Calculated properties

crystal & symmetry & case & method & remark & result \\
\hline
Na3SbSeS3 & R3m & - & r2SCAN & - & a-axis length 10.08 angstrom; cell length c 6.559 angstrom \\
(001) α-cristobalite SiO2 surface & P4_32_12 & 5.2-Å-thick slab & LDA & - & mean nearest-neighbor separation 1.566 angstrom; separation of the film's two opposite outermost atomic planes 3.547 angstrom; minimum nearest-neighbour distance 1.523 angstrom \\
intermetallic WMoCuAl5 & P4/mmm & substitutional Co impurity at the W site, 1/4 substitution & PET-OMat-S (machine-learned potential) & - & substitution energy -0.2 eV \\
pretulite (ScPO4) & - & (110)-oriented surface, 9.3-Å-thick slab & PBE & - & valence band maximum below the vacuum level 7.8 eV \\
Cs4IBr3 & Im-3m & - & AM05 & - & polycrystalline longitudinal elastic wave velocity v_l 2.353 km/s; polycrystalline shear wave velocity 1.363 km/s; elastic-constant Debye temperature T_D 129.3 K \\
ScAlN2 & P3m1 & (11-20) surface, 10.0 Å film & PBEsol & - & calculated minimum direct band gap 2.291 eV \\
CuPt-ordered InAlP2 & R3m & (11-20) surface, 12.1 Å film & PBE & - & γ_surf 0.7 J m⁻² \\
Cd2AsBr & R3m & ultrathin sheet, 1L & LAK & doubtful & valence band maximum below the vacuum level 4.4 eV \\
TiNbCN & I-4m2 & - & LDA & - & DOS within ~0.4 eV of E_F 0.344 states/eV per atom; enthalpy of mixing ΔH_mix from the P4/mmm end members TiNbN2 and TiNbC2 -28.24 meV atom⁻¹ \\
HfZrS2Te2 & Pm & - & LDA & - & calculated band gap 0.0 eV \\
ScGe2SbS5 & P3m1 & ultrathin sheet, thickness of 2 layers & rev-vdW-DF2 & - & mean nearest-neighbor separation 2.639 angstrom; geometric thickness (center to center of the outermost atoms) 27.83 angstrom; average layer spacing d_avg 15.36 angstrom \\
yttrium niobium oxide YNbO4 & P2_1 & (100)-oriented surface, 15.6-Å-thick slab & PBE & - & valence band maximum below the vacuum level 6.8 eV \\